Simulation summary

tetragonal CdF₄RbTl (I4mm) was studied in DFT (r2SCAN), where its electron mass (in the ab plane) equals 0.65 m_e and its electron mass (along c) equals 0.51 m_e.

Within DFT (r2SCAN), tetragonal HoSn₂Zn (P4/nmm) is found to have a formation energy of -0.47 eV per atom.

orthorhombic Lu₃Os (Pnma) was studied in DFT (r2SCAN), where its elastic constant (C11) equals 119 GPa, its elastic constant (C12) equals 59.4 GPa, its elastic constant (C13) equals 64.9 GPa, its elastic constant (C22) equals 131 GPa, its elastic constant (C23) equals 47.5 GPa and its elastic constant (C33) equals 114 GPa.

Within r²SCAN shifted to the HSE06 gap+SOC, triclinic O₁₄Rb₂Te₂U₃ (P1̄) is found to have a refractive index at 589 nm (at 8° from c) of 1.85, a refractive index at 589 nm (at 45° from b) of 1.92 and a refractive index at 589 nm (at 32° from a) of 1.96.